Simulation summary

A Va_Ti^0 center (site 2 of 4) in VTi9Si6 in P312, no. 149 (supercell size: 32 atoms) was studied in HSE06 hybrid DFT, where its density of states within about 0.4 eV of the Fermi energy equals 0.408 states/eV per atom. A P_B center in Ru7B3 in P63mc, no. 186 (16.7% P substitution) was studied in r2SCAN meta-GGA, where its density of states within about 0.4 eV of the Fermi energy equals 0.866 states/eV per atom. Pd substituting for Al in Pt3Al in I4/mcm (25% Pd) was studied in HSE12s, where its density of states within about 0.4 eV of the Fermi energy equals 0.628 states/eV per atom. Within HSE06 hybrid DFT, Ir3RuS8 in R-3, no. 148 is found to have a density of states within about 0.4 eV of the Fermi energy of 0.521 states/eV per atom. An Os_Fe center in Pd5FeSb in P4/mmm, no. 123 (1 of 4 replaced) was studied in mBEEF, where its density of states within about 0.4 eV of the Fermi energy equals 0.525 states/eV per atom, its spin polarization ratio near the Fermi energy equals -18.47 % and its largest atomic spin magnetic moment equals 3.597 μ_B. Mg7In2 in P-31m was studied in r²SCAN-L, where its density of states within about 0.4 eV of the Fermi energy equals 0.399 states/eV per atom. A Cl_O center in ScY3O in R-3m, no. 166 (1 of 7 replaced) was studied in r²SCAN+rVV10, where its density of states within about 0.4 eV of the Fermi energy equals 1.166 states/eV per atom. Within DFT (PBEsol), SrCu3Si2 in P63/mmc is found to have a density of states within about 0.4 eV of the Fermi energy of 0.371 states/eV per atom. Within optB86b-vdW, a La_Fe^0 center in FeRu3La2 in R-3m, no. 166 (supercell size: 24 atoms) is found to have a density of states within about 0.4 eV of the Fermi energy of 1.167 states/eV per atom, a spin polarization ratio near the Fermi energy of -13.94 %, a total spin moment per cell of 6.535 μ_B and a largest atomic spin magnetic moment of 2.093 μ_B. A v_Sc^0 center (next to 4 Pt and 4 Ru) in PtRu2Sc3 in P-3m1, no. 164 (supercell size: 36 atoms) was studied in r²SCAN-L, where its density of states within about 0.4 eV of the Fermi energy equals 0.511 states/eV per atom. Mo substituting for Zr in Hf3ZrN2 in P-3m1 (1 in 6) was studied in r2SCAN meta-GGA, where its density of states within about 0.4 eV of the Fermi energy equals 0.580 states/eV per atom. A Pd_Ag center (next to 8 Ag and 4 Ga) in SnGaAg6 in P4/mmm, no. 123 (1 of 24 replaced) was studied in HSE06 hybrid DFT, where its density of states within about 0.4 eV of the Fermi energy equals 0.258 states/eV per atom. Within HISS, a Be_Pd center (site 2 of 2) in D022 Pd3Ta in I4/mmm, no. 139 (1 of 27 replaced) is found to have a density of states within about 0.4 eV of the Fermi energy of 0.260 states/eV per atom. A Se_S^0 center (site 3 of 4) in VW3S4Se4 in P3m1, no. 156 (supercell size: 36 atoms) was studied in rVV10, where its density of states within about 0.4 eV of the Fermi energy equals 0.161 states/eV per atom, its spin polarization ratio near the Fermi energy equals -30.11 %, its total spin moment per cell equals 2.633 μ_B and its largest atomic spin magnetic moment equals 0.800 μ_B. Within DFT (PBEsol), P substituting for B in CrB4 in Immm (1 in 24) is found to have a density of states within about 0.4 eV of the Fermi energy of 0.158 states/eV per atom. P substituting for Se (site 2 of 2) in Sc4BiAsSe2 in P2/m (1 in 8) was studied in HSE06 hybrid DFT, where its density of states within about 0.4 eV of the Fermi energy equals 0.326 states/eV per atom. Al2NiTi in P4/mmm, no. 123 was studied in HSE06 hybrid DFT, where its density of states within about 0.4 eV of the Fermi energy equals 0.360 states/eV per atom. Within vdW-DF, a Zn_Si center (4-fold site) in InPt4La2Si3 in C222, no. 21 (1 of 9 replaced) is found to have a density of states within about 0.4 eV of the Fermi energy of 0.540 states/eV per atom. Within r2SCAN meta-GGA, a Ta_Nb center in MoW6Nb in Cmmm, no. 65 (1 of 4 replaced) is found to have a density of states within about 0.4 eV of the Fermi energy of 0.387 states/eV per atom. An Al_i^0 center in Al4CoFe2 in I4/mmm, no. 139 (supercell size: 28 atoms) was studied in DFT (PBEsol) (remark: doubtful: the average over energy may be far from the value at the Fermi level itself, and can even change the other way), where its density of states within about 0.4 eV of the Fermi energy equals 0.672 states/eV per atom. A neutral C-on-Si antisite (next to 4 Si) in Sn3Si4C3 in Cm (30-atom cell) was studied in HSE06 hybrid DFT, where its density of states within about 0.4 eV of the Fermi energy equals 0.177 states/eV per atom. Within BEEF-vdW, a Cu_Ru center in Ni3RuLa2Si4 in P-4m2, no. 115 (1 of 4 replaced) is found to have a density of states within about 0.4 eV of the Fermi energy of 0.545 states/eV per atom. Sn substituting for Bi (site 1 of 2) in rhombohedral BaBiO3 in R-3 (1 in 6) was studied in DFT (PBEsol), where its density of states within about 0.4 eV of the Fermi energy equals 0.118 states/eV per atom. Within r2SCAN meta-GGA, a Sn_Al center (next to 2 Co and 6 Fe) in Al2CoFe in Pmma, no. 51 (1 of 16 replaced) (remark: doubtful: the cells may be in different spin or electronic states, so their differences needn't come from the stated change) is found to have a density of states within about 0.4 eV of the Fermi energy of 0.455 states/eV per atom, a spin polarization ratio near the Fermi energy of -10.40 %, a total spin moment per cell of 0.281 μ_B and a largest atomic spin magnetic moment of 2.158 μ_B.